bare C54-TiSi2(001), Cl atom (bonded to Hf) of intact adsorbed HfCl4, coverage 0.64 per nm² | RPBE ΔSCF on r2SCAN+rVV10 geometries (remark: its lab check passed, but had no case like this; the thin slab distorts; the surface is metastable, as it has a lower form; partly dissociated, with a bond stretched by over 18%) | Cl 2p3/2 core-level binding energy relative to E_F (calibrated against one experimental peak): 198.45 eV
pristine rhodium (111) substrate, C atom (in C2H5; bonded to 3 H and C) of the adsorbed product of the step ZnEt2 → ZnEt* + Et*, surface coverage 1.01 nm⁻² | r2SCAN ΔSCF on r2SCAN+rVV10 geometries (remark: not checked against measurements; the product may have lower forms) | C 1s binding energy shift relative to C bonded to 3 H and C in gas-phase diethylzinc, after adding the work function of the adsorbate-free surface: -1.47 eV | initial-state part of the C 1s shift (relative to C bonded to 3 H and C in gaseous ZnEt2, after adding the adsorbate-free surface's work function): 1.07 eV | final-state (screening) part of the C 1s shift (relative to C bonded to 3 H and C in gaseous ZnEt2, after adding the adsorbate-free surface's work function): -2.54 eV
gaseous Ir(acac)(cod)⁻, doublet, anion of: (acetylacetonato)(1,5-cyclooctadiene)iridium | ωB97X-D3(BJ) | net Hirshfeld charge on the Ir atom: 0.29 e | sum of Hirshfeld atomic charges over the acetylacetonate ligand: -0.86 e | Hirshfeld charge on the 1,5-cyclooctadiene ligand: -0.43 e | Hirshfeld ρ_s(Ir): 0.00 | Hirshfeld spin population on the acetylacetonato ligand: 0.98 | Hirshfeld spin population on the 1,5-cyclooctadiene ligand: 0.02
substitutional N at the O site in amorphous Ga2O3 | HSE06 (relaxed in HSE06) (remark: a learned potential made the glass; not checked against measurements, and a related check on crystals missed) | standard deviation across sites of the reaction energy ΔE for V_O (q = 0) + ½N2 → filled vacancy (q = -1) at E_F = E_CBM: 0.48 eV | standard deviation across sites of the reaction energy ΔE for V_O (q = +2) + ½N2 → filled vacancy (q = -1) at E_F = E_CBM: 0.80 eV
slab model of the monoclinic HfO2 (-101) surface (P21/c, free-standing, 8 cation layers), after adsorption of 1 NH3 per 35 Å² on each of the two surfaces | r2SCAN+rVV10 (remark: not checked against measurements; sensitive to the arrangement of H) | eff. coordination no., cation layer 1 from the higher-vacuum-level side: 5.8 | eff. coordination no., cation layer 2 from the higher-vacuum-level side: 6.7 | eff. coordination no., cation layer 3 from the higher-vacuum-level side: 6.7 | eff. coordination no., cation layer 4 from the higher-vacuum-level side: 6.8 | eff. coordination no., cation layer 5 from the higher-vacuum-level side: 6.8 | eff. coordination no., cation layer 6 from the higher-vacuum-level side: 6.7
P42/nmc tetragonal HfO2 containing 3.12% lutetium and 3.12% niobium on the metal sites, zero pressure, one Hf30LuNbO64 SQS | HSE06 hybrid DFT (remark: not checked against measurements) | average high-frequency dielectric constant ε_∞: 4.48
Cu (Fm-3m), under a constant hydrostatic tension of 2 GPa, in tension along [100], other stresses relaxed, stress and strain counted from the hydrostatic state | r2SCAN meta-GGA | deformation enthalpy at 1% elongation: 0.3 meV atom⁻¹ | deformation enthalpy at 2.5% elongation: 1.9 meV atom⁻¹ | deformation enthalpy at 5% elongation: 7.9 meV atom⁻¹ | deformation enthalpy at 7.5% elongation: 18.3 meV atom⁻¹ | deformation enthalpy at 10% elongation: 33.0 meV atom⁻¹
dissociative ionization of gas-phase CrOBr2 by electron impact to give CrBr2⁺ + O + 2e⁻ | ωB97M-V//ωB97X-D3(BJ) (remark: not checked against measurements; unsure, as CCSD(T) disagrees) | thermochemical onset at 0 K: 13.90 eV
columbium (Nb) (Im-3m, No. 229), unsupported 0.66-nm-thick nanosheet with (100) faces, made, thickness 4 ML, temperature 300 K, current direction [011] | RPBE on rescaled r2SCAN geometries (remark: not checked against measurements; functionals differ widely on its moments) | ballistic conductance per width G/W at -0.2 eV relative to the Fermi level: 9.92 G₀/nm | ballistic conductance per width G/W at -0.1 eV relative to the Fermi level: 9.45 G₀/nm | ballistic conductance per width G/W at +0.1 eV relative to the Fermi level: 10.2 G₀/nm | ballistic conductance per width G/W at +0.2 eV relative to the Fermi level: 10.2 G₀/nm
non-crystalline InGaZnO4 formed by cooling at 270 kelvin per picosecond, O atom (bonded to 3 Ga; 3.02 Å from the defect) at an O vacancy holding one H (charge +1; as H on metal; the missing O was bonded to 2 In and 1 Ga; nearest metals Ga at 1.5 Å, In at 2.2 Å, In at 2.7 Å, Ga at 3.5 Å and Ga at 3.6 Å) | LAK on r2SCAN geometries (remark: such values missed their lab check; a learned potential made the glass) | electric quadrupole coupling constant C_Q of the O-17 nucleus: 6.58 MHz
PbTaSe2 (P-6m2, No. 187), geometry optimized at the r²SCAN level | r2SCAN + spin-orbit coupling + Boltzmann transport with a constant relaxation time (remark: the same calculation in r2SCAN missed its lab check on Hall coefficients for a constant mean free path; the lattice has imaginary phonons at 295 K in one or more functionals; a component's sign depends on the scattering that is assumed; so anisotropic that a polycrystal's value can lie far from the mean) | normal Hall coefficient at 295 K (low field along a, negative for n-type conduction): 2.26 ×10⁻¹⁰ m³/C | ordinary part of the weak-field Hall coefficient at 295 K for H//c (R_H < 0 if electron-like): -0.002 ×10⁻¹⁰ m³/C | 295 K ordinary Hall coeff. (low field, avg. over directions, − for electrons, + for holes): 1.50 ×10⁻¹⁰ m³/C
SiH3SiH2 on Si-terminated CoSi2(111) with 5.4 preadsorbed SiCl per nm², lateral cell area: 1.12 nm² | r2SCAN+rVV10//rev-vdW-DF2 (remark: the same calculation in rev-vdW-DF2 missed its lab check on clean surfaces) | ΔE_f [SiH4(g)/H2(g) reference]: -0.98 eV
hydrogenated amorphous silicon carbon nitride (SiCN:H) with 39 at.% H (model composition Si36N22C28H54), one NH3 molecule, one amorphous cell, at the diffusion path's bottleneck, nearest atom 1.9 Å from its center in the gas-free matrix, minimum penetrant–matrix distance N–H 2.02 Å | rev-vdW-DF2 on r2SCAN+rVV10 geometries (remark: not checked against measurements; the glass is a bond-switching model) | energy barrier for permeation from the gas phase to the highest saddle point on the most favourable path through the glass: 0.30 eV | activation energy for diffusion, from the most stable site to the top of the easiest path through the glass: 0.85 eV
Ge(100)-(2×1) surface made up of H–Ge–Ge–OH dimers with all OH groups on one side of the row, gain peak (mostly the antisymmetric C-H stretch of CH3 bonded to N; the 2nd highest in wavenumber of 3 such) in the infrared difference spectrum (after less before, reacting groups only, field normal to the surface, 20 cm-1 line width) of the step O-H* + Hf(NMe2)4 → O-Hf(NMe2)3* + HNMe2, A_cell = 1.3 nm² | r2SCAN+rVV10 (remark: not checked against measurements; this method's intensities are noisy on Si and Ge, and weak ones by twofold or more; the product may have lower forms) | height-matched single-line IR intensity gained per simulation cell: 29 km/mol
CdF2(s) (Fm-3m), etch reaction CdF2(s) + Hhfac(g) → CdF(hfac)(g) + HF(g) | HSE06-D3(BJ)//r2SCAN+rVV10 (remark: only r2SCAN+rVV10 has a lab check's verdict) | overall energy of reaction per atom etched: 2.49 eV
elemental silicon (Si), F–S defect pair (F_i–S_Si), charge +1, atom: S with 3 Si at 2.29 to 2.30 Å and 1 F at 2.46 Å, part of the defect | r2SCAN ΔSCF (remark: such values missed their lab check, which had only other elements; one k-point can split like atoms by about 0.3 eV; less sure, as charge may have moved towards the hole) | S 2p core-level binding energy shift relative to substitutional S on the Si site in charge state 0: 0.14 eV | S 2p XPS shift due to final-state effects (referenced to sulfur substituting for silicon in the 0 charge state): 0.29 eV
cubic Y2O3 (Ia-3), interstitial H next to interstitial H, in its lowest form at each charge | HSE06 hybrid DFT (remark: the pair may not be bound; not checked against measurements) | defect relaxation volume in charge state +2 at E_F = E_VBM: 6.0 Å³ | relaxation volume at charge +2, Fermi level at the bottom of the conduction band: 15.3 Å³ | minimum dE_f/dε over defect orientations for biaxial tensile strain in the (001) plane, q = +2, E_F at the VBM: -99 meV/% | max. slope of formation energy vs. (001) biaxial tensile strain across orientational variants of the defect, q = +2, E_F = VBM: -36 meV/% | rate of change of the formation energy with uniaxial-stress tensile strain along [110], q = +2, Fermi energy at the valence band edge, lowest value over orientations: -59 meV/% | maximum strain derivative of the defect formation energy over orientations, uniaxial tension along [110], charge state +2, Fermi level at the VBM: -11 meV/%
sublimation In2(C6H9F3NO)2(Me)4(s) → In2(C6H9F3NO)2(Me)4(g) (C6H9F3NO has SMILES CC(C)(C)N=C([O-])C(F)(F)F), hypothetical P21/c molecular crystal with the packing of its Al counterpart, primitive cell with Z = 2, disorder represented by an ordered model | rev-vdW-DF2 (remark: this method missed its lab check on differences between like compounds; this functional's sublimation energies depend on the pseudopotentials) | magnitude of the static lattice energy (vibrations neglected): 126.2 kJ/mol | heat of sublimation at 298 K (approximated as static energy − 2RT): 121.3 kJ/mol | E_coh (relative to isolated molecules at the in-crystal geometry): 133.1 kJ/mol | conformational energy change from the in-crystal to the relaxed gas-phase geometry: -6.9 kJ/mol
gaseous Pd(OH), name: hydroxopalladium | ωB97M-V//ωB97X-D3(BJ) | spin degeneracy of the electronic ground state: 2
reaction Ru(CH2CHCHCH2)(PhEt)* → Ru(cyclo[C(CHCH3)CHCHCHCHCH])(CH2CHCHCH2)* + H* on Ru(0001) precovered with 7.5 H per nm², 1.59 nm² cell, PhEt: ethylbenzene | harmonic transition-state theory on RPBE//rev-vdW-DF2 (remark: may be too fast, as any rise to the separated fragments isn't counted) | log10(k_f/s⁻¹) at 200 °C: 7.6 | log10(k_f/s⁻¹) at 300 °C: 8.5 | log10(k_f/s⁻¹) at 400 °C: 9.1 | log₁₀ of the reaction probability per gas-surface collision at 300 °C, without blocking by the layer: -7.5
gas-phase dissociative ionization e⁻ + CH3C≡CH → C2H + CH3⁺ + 2 e⁻, parent molecule: propyne | ωB97M-V//ωB97X-D3(BJ) | thermochemical onset at 0 K: 15.32 eV
amorphous SiO2 after drying, with 1.4 free OH/nm² and exposed, strained Si centers, Al atom (in C4H10Al; bonded to 2 C, and to O of the surface) of reacted AlEt3 (split into C4H10Al (on O) and C2H5 (on Si)), surface coverage 0.69 nm⁻² | HSE06 ΔSCF on r2SCAN+rVV10 geometries (remark: its lab check passed, but had no case like this; one small patch, and a learned potential made the glass; the surface is metastable, as it has a lower form; its calibration, in a metal, may not carry over; other products may be lower) | aluminum 2p3/2 ionisation energy referred to the adsorbate-free surface's vacuum level after calibration against a single measured line: 79.38 eV
SiMe3Cl adsorbed on β-Si3N4(0001) with 6.0 OH and 6.0 NH per nm², non-dissociative adsorption, θ = 0.67 nm⁻² | ωB97M-V//r2SCAN+rVV10 (remark: not checked against measurements; the surface is metastable, as it has a lower form) | ΔE_ads (negative means binding): -0.51 eV
antipolar o-ZrO2 (Pbca) with 6.25% of cation sites occupied by Y and 6.25% by Ta, zero pressure, one Zr28Y2Ta2O64 SQS | HSE06 on r2SCAN+rVV10 geometries (remark: not checked against measurements) | shift of the highest occupied level from its position in the polar Pca2_1 phase, using anion alignment: -0.12 eV | ΔE_CBM vs polar Pca21 phase (anion alignment): -0.15 eV